Simulation summary

With DFT-PBEsol, we obtain for a free-standing 2D crystal of Sn<sub>2</sub>ZnO<sub>3</sub> an IP of 5.22 eV.